A substitutional Ti impurity at the La site in hexagonal La2O3 was studied in r2SCAN with HSE06 band edges (remark: less sure for a partly filled d or f shell; r2SCAN misplaces the host's 4f levels; a charge may not be stable; the host's gap may be too narrow; this method missed its lab check), where its (0/-) CTL above the VBM equals 4.59 eV, its (0/-) CTL below the CBM equals 0.70 eV, its (-/2-) CTL above the VBM equals 4.81 eV and its (-/2-) CTL below the CBM equals 0.47 eV.
the surface reaction SiClN(C(CH3)(NCH3))(CH3)(ads) → Me-amd(ads) + SiCl(ads) on RhSi(011) (MnP structure, Si termination, b < a < c) (Me-amd: N,N'-dimethylacetamidinate) was studied in RPBE//rev-vdW-DF2 (remark: not checked against measurements), where its reaction energy with each species adsorbed separately equals 0.09 eV.
Interstitial C in IrSi in Pnma (most stable site, C next to 3 Ir and 2 Si, C taken from diamond) was studied in DFT-r2SCAN (remark: not checked against measurements), where its solution energy without ZPE correction equals 2.52 eV.
Within rev-vdW-DF2//r2SCAN+rVV10, the reaction O-H* + AlMe3 → O-AlMe2* + CH4 (first ligand exchange) on OH-terminated amorphous InGaZnO4 (6.9 OH/nm²) (1.16 nm² cell) (remark: r2SCAN+rVV10 missed its lab check on barriers; one patch of a glass that a learned potential made) is found to have a surface reaction barrier from the adsorbed reactant, E_act of 0.39 eV, an apparent activation energy (TS relative to the separated reactants) of -1.19 eV and a ΔE‡_rev (adsorbed products) of 1.88 eV.
A C atom (in C5HF6O2; bonded to H and 2 C) of reacted hexafluoroacetylacetone (enol) (split into C5HF6O2 (on Mo) and H (on O)) on 0.5 ML O(3-fold hollow)/Mo(110)-(2×1) (coverage 0.89 per nm²) was studied in r2SCAN on r2SCAN+rVV10 geometries (remark: other products may be lower), where its ground-state Bader charge of C equals 0.07 e, its atoms-in-molecules (AIM) charge on C with the core vacancy present and its charge counted equals -1.25 e and its ΔN_Bader of the adsorbate (core-hole state minus ground state, overestimates charge transfer) equals 0.80.
Within r2SCAN+rVV10, O2 adsorbed on α-cristobalite SiO2(101) with 4.9 single silanols per nm² (coverage 0.61 per nm², intact) is found to have a net charge of the adsorbed species by Bader partitioning of -0.01 e, a vacuum level shift ΔE_vac due to adsorption of -0.02 eV and a size of the Hirshfeld-partitioned spin moment on the adsorbed species of 1.98 μB.
Within rev-vdW-DF2, the reaction AlH2F* → AlH2* + F* on Al/Ir-terminated IrAl(110) (remark: this method missed its lab check; a bond is so stretched that an adsorbate may be little more than its pieces; the saddle has no imaginary mode on a rigid slab) is found to have an intrinsic activation energy of the surface step, from the adsorbed reactant of 1.50 eV.
Within DFT-r2SCAN, Zr on Mo's site at the stacking fault on (110) in MoSi2 in I4/mmm (with a shift of 1/4[1-11]) (remark: not checked against measurements) is found to have a segregation energy at the site closest to the fault plane (negative = bound) of -0.212 eV and an E_seg at the most stable site near the fault, negative for binding of -0.260 eV.